Simulation summary

1. Cd2TeSe in P-4m2: HSE06+D3 net magnetization 0.0 μ_B/atom